Computed values

gaseous AlEt2Cl, name: chlorodiethylaluminium; CCSD(T)//ωB97X-D3(BJ); first vertical ionization energy 9.57 eV; adiabatic ionisation potential (AIP) 8.87 eV
amorphous InGaZnO4, O atom (bonded to 2 In and 2 Zn; 3.35 Å from the defect) at an O vacancy holding one H (charge +1; as H on metal; the missing O was bonded to 1 In, 1 Ga and 1 Zn; nearest metals Ga at 1.8 Å, Zn at 2.1 Å, In at 2.4 Å, Zn at 3.0 Å and Ga at 3.5 Å); HSE06 on r2SCAN geometries (remark: such values missed their lab check; a learned potential made the glass; includes a lasting rearrangement of the glass); ¹⁷O C_Q 2.06 MHz
gas-phase reaction [Be(OH)2]2 → 2 Be(OH)2; ωB97M-V//PBE0-D3(BJ) (remark: not checked against measurements); 298 K dissociation enthalpy 211.4 kJ/mol; Gibbs energy change on reaction at 298 K and 1 bar 159 kJ/mol; Gibbs energy change on reaction at 500 K and 1 bar 122 kJ/mol; Gibbs energy change on reaction at 700 K and 1 bar 85 kJ/mol
non-crystalline Ga-Zn oxide of metal composition Ga:Zn = 5:1, O atom (bonded to 2 Ga and 2 Zn; 3.01 Å from the defect) at interstitial H (charge +1; as a hydroxyl; nearest metals Zn at 2.4 Å, Ga at 2.6 Å, Ga at 2.6 Å, Zn at 2.8 Å and Zn at 2.8 Å); LAK on r2SCAN geometries (remark: such values missed their lab check; a learned potential made the glass); ¹⁷O C_Q -2.48 MHz
monoclinic hafnium dioxide, Mo interstitial defect (Mo_i), spin state with total moment 1 μB for defect charge +5 and 2 μB for defect charge +4; HISS (remark: the spin is unsure; an unsure charge correction; such values missed their lab check); full width at half maximum of the emission band at 0 K for electron capture at charge +5 0.56 eV
Cl-covered Si(001)-2×1, reaction H2(g) + Cl* → H* + HCl(g) (exchange with a surface group; the two bonds swap partners) at a surface Ge atom next to Ge, 2.36 nm² cell; transition-state theory on HSE06-D3(BJ)//r2SCAN+rVV10 (remark: not checked against measurements); base-10 logarithm of the per-site rate (s⁻¹, per free site) of barrier crossing from the gas at 1 Torr and 400 °C -9.3; base-10 logarithm of the per-site rate (s⁻¹, per free site) of barrier crossing from the gas at 1 Torr and 600 °C -6.2; base-10 logarithm of the per-site rate (s⁻¹, per free site) of barrier crossing from the gas at 1 Torr and 800 °C -4.2; base-10 logarithm of the per-site rate (s⁻¹, per free site) of barrier crossing from the gas at 1 Torr and 1000 °C -2.8
pristine Si(100) in the p(2×2) buckled-dimer reconstruction after an uptake of 5.1 HBr nm⁻², recoil ejection of Br from the surface, outermost Br coordinated to 1 Si of the surface, kicked straight out along the normal, lateral cell area 1.18 nm², 0 K; r2SCAN molecular dynamics (remark: this method missed its lab check on differences between elements' cohesive energies); critical recoil energy 4.94 eV; threshold recoil energy divided by the unrelaxed removal energy 1.34
gas-phase DEA channel SnH2(NH2)2 + e⁻ → SnH2(NH2)⁻ + NH2; r2SCAN-D4//ωB97X-D3(BJ) (remark: not checked against measurements); reaction threshold energy from thermochemistry at 0 K 1.17 eV
an O vacancy in a stack of amorphous Ta2O5 between TiN(001) electrodes with 5.2 more O per nm², 1.9 Å from the electrode's outer plane at interface 2, at a site bonded to 1 Ta + 1 Ti, 8.6×10¹³ per cm²; LAK (remark: one site in one model; only metastable here); change in the electrode's Bader electron count caused by the defect 0.80
gas-phase dissociative ionization e⁻ + B(OiPr)2 → B(OiPr)⁺ + OiPr + 2 e⁻; CCSD(T)//ωB97X-D3(BJ) (remark: not checked against measurements); reaction threshold energy from thermochemistry at 0 K 12.30 eV
loss of one F atom from adsorbed SiCl2F2 to the surface, forming SiCl2F* and F*, on Si-terminated NiSi2(111); RPBE//rev-vdW-DF2 (remark: not checked against measurements); energy of reaction with all species adsorbed separately -0.56 eV
bare Mo(110), bis(ethylcyclopentadienyl)ruthenium adsorbed on a full inhibitor layer of butanal (bound by butanal → C4H7O* + ½ H2; 5.9 per nm²), less one molecule per cell,, 1.54 nm² cell, gas at 10 Pa; transition-state theory on r2SCAN+rVV10 (remark: not checked against measurements; with estimated vibrations); log10 of the fractional coverage of physisorbed or chemisorbed intact molecules in equilibrium with the gas at 250 °C, not counting reactions -8.4
Ru (P63/mmc), Co on Ru's site at the basal ⟨a⟩ edge dislocation, Burgers vector 1/3⟨11-20⟩, line along ⟨1-100⟩, glide plane (0001), one defect per 9.3 Å of line; RPBE on PBEsol geometries (remark: the same calculation in r2SCAN missed its lab check in other metals); dislocation binding energy Eb (Eb > 0 means attraction) 0.67 eV
gas-phase ion-pair formation e⁻ + HfMeCl2 → HfCl2⁺ + CH3⁻ + e⁻; PBE0-D3(BJ)//ωB97X-D3(BJ) (remark: not checked against measurements); reaction threshold energy from thermochemistry at 0 K 10.67 eV
gas-phase addition pathway from OsO4 + NH3 to OsO2(NH2O)(OH); ωB97X-D3(BJ); Δ‡S at 298 K and 1 bar (singlet PES, referenced to separated reactants) -137.3 J/(mol K); ΔZPVE from the separated reactants to the singlet TS 3.0 kJ/mol
sapphire (aluminium oxide), C interstitial defect (C_i), [defect] = 1×10²⁰ cm⁻³, q = +4, ignoring scattering from mobile carriers; PBEsol (partly with r2SCAN force constants) + T-matrix and Boltzmann transport (remark: the same calculation in r2SCAN missed its lab check on dopants that give free carriers; the defect's scattering is probably a little low); mean defect scattering rate of 2 THz phonons 1.4 ns⁻¹; mean defect scattering rate of 3 THz phonons 6.7 ns⁻¹; mean defect scattering rate of 4 THz phonons 25 ns⁻¹; mean defect scattering rate of 6 THz phonons 250 ns⁻¹; mean defect scattering rate of 8 THz phonons 280 ns⁻¹; mean defect scattering rate of 12 THz phonons 300 ns⁻¹
SiO2/Si0.75Ge0.25(110) interface with the Si0.75Ge0.25 strained to Si, Si dangling bond (backed by three Si, a centre of the Pb family) near the interface, 0.9 Å into the Si0.75Ge0.25 from interface 1, total charge +1, reaction: Si-H + H on an anion → bare Si + H2; DFT (r2SCAN) (remark: one path at one site in one model; the same calculation in HSE06 missed its lab check); Ea,fwd 0.65 eV; energy of the transition state relative to the final state 0.41 eV; reaction energy, ΔE 0.25 eV
gas-phase dissociative ionization e⁻ + MoMeCl2 → MoCl2 + CH3⁺ + 2 e⁻; PBE0-D3(BJ)//ωB97X-D3(BJ) (remark: not checked against measurements); reaction threshold energy from thermochemistry at 0 K 12.45 eV
silanol-terminated SiO2(101) in the α-cristobalite structure, αOH = 4.9 OH/nm² (single silanols only), reaction Mg-O-H* + Hf(NMe2)4 → Mg-O-Hf(NMe2)3* + HNMe2 (next cycle's ligand exchange; following O-H* + MgCp2 → O-Mg(C5H5)* + CpH and then O-Mg(C5H5)* + H2O → O-Mg(OH)* + CpH; the grafted Mg is bonded to two O and one OH of the surface), 1.63 nm² surface cell; RPBE//r2SCAN+rVV10 (remark: not checked against measurements; the reference surface relaxed to a lower form); reaction energy after desorption of the gaseous product, relative to the separated reactants -0.65 eV; ΔE_rxn from the separated reactants to the adsorbed products, prior to desorption -0.90 eV; energy required to desorb the gaseous product 0.24 eV
Al(N(CH3)2)Cp adsorbed on Al-terminated γ-TiAl(110); rev-vdW-DF2; d_max(C-C) within the adsorbate 1.46 Å
β-trisilicon tetranitride (P6_3/m, #176), C–O defect pair (CSi–ON), charge 0, spin 1/2, on the N site with 3 Si at a mean 1.73 Å, about Cs symmetry, nucleus: Si with 4 N at 1.73 to 1.74 Å, 4.68 Å from the atom with the most spin, mean of 2 alike; PBEsol on HSE06 geometries; Voronoi spin population of the atom 0.003 electrons
C (Fd-3m), vanadium (V, which isn't a vacancy) on C's site; hybrid DFT (HSE06) (remark: less sure for a partly filled d or f shell; the host's gap may be too narrow; this method missed its lab check); (+1/0) CTL above the VBM 1.31 eV; (+1/0) CTL below the CBM 3.99 eV; (0/-1) CTL above the VBM 3.00 eV; (0/-1) CTL below the CBM 2.30 eV
an O vacancy near the interface of amorphous Al2O3 on amorphous InGa3Zn2O8, 3.1 Å into the amorphous Al2O3 from interface 2, at a site bonded to 3 Al; TASK (remark: one site in one model; a lower structure may be missing; the same calculation in HSE06 missed its lab check); effective correlation energy U (negative for negative-U behavior), charge state +1 -0.43 eV
free-standing (110) slab of tetragonal (P42/nmc) ZrO2 with 6 cation layers, indexing cell 3.6 Å × 3.6 Å × 5.2 Å, O-to-NH substitution density of 1 per 26 Å² per side; one-shot HSE06 on r2SCAN+rVV10 orbitals and geometries (remark: not checked against measurements; it may have no barrier to the lower form; sensitive to the arrangement of H; only metastable; the k-mesh can miss a band edge); ionisation potential averaged over the two faces 6.33 eV; EA (average of both surfaces) 2.48 eV; computed electronic band gap (counting any surface states) 3.85 eV
*SiH2F → *SiH2 + *F on t-MoSi2(112) (tetragonal phase, Si-terminated); r2SCAN+rVV10//rev-vdW-DF2 (remark: the same calculation in rev-vdW-DF2 missed its lab check); Ea from the adsorbed reactant 0.77 eV
the gas-phase dissociative electron attachment e⁻ + CHFBrI → CHBrI⁻ + F; r2SCAN-D4//ωB97X-D3(BJ) (remark: not checked against measurements); reaction threshold energy from thermochemistry at 0 K 2.72 eV
the gas-phase dissociative electron attachment e⁻ + GaMe2I → GaMe2 + I⁻; B2GP-PLYP-D3(BJ)//ωB97X-D3(BJ) (remark: not checked against measurements); reaction threshold energy from thermochemistry at 0 K 0.56 eV
t-Hf0.5Zr0.5O2:Dy (P42/nmc) with 12.5% Dy on the cation sublattice and 3.12% charge-compensating V_O on the O sublattice, stress-free, Hf14Zr14Dy4O62 SQS supercell, one configuration; DFT (r2SCAN) (remark: not checked against measurements; the tetragonal cell is distorted, and is tetragonal only on average; nearer to cubic than to tetragonal); mean optical dielectric constant 4.80
H interstitial in amorphous In-Ga-Zn-O (In:Ga:Zn = 1:2:1), number of atoms: 171, sample index: 7, Fermi level: CBM, reference: ½H2; hybrid DFT (HSE06) (remark: a learned potential made the glass; not checked against measurements); formation energy of the energetically most favourable site, charge +1 -0.70 eV; most-stable-site formation energy (charge -1, only hydridic H counted at -1) 0.37 eV
gas-phase reaction IrOBr3⁻ → IrOBr2 + Br⁻; ωB97M-V//ωB97X-D3(BJ) (remark: not checked against measurements); dissociation energy at 0 K 2.05 eV
the aqueous oxidation of the Si-Si bond of SiF-Si at a corner of a ten-atom cage cut from silicon and capped with H, as on a (111) face (a cluster model of silicon) by peracetic acid, 3 further explicit waters, etchant at 1 mol/L, multistep oxidation; r2SCAN-D4/SMD//B3LYP-D4 (remark: this method missed its lab check); maximum Gibbs energy rise from the reactants or any minimum to a later transition state at 25 °C 62.8 kJ/mol; log10 of the pseudo-first-order Eyring rate constant per bond in s⁻¹ at 25 °C and 1 mol/L etchant 1.8
gas-phase dissociation ScCl2(OMe)⁺ → ScCl(OMe)⁺ + Cl; ωB97M-V//ωB97X-D3(BJ) (remark: not checked against measurements); dissociation energy at 0 K 1.51 eV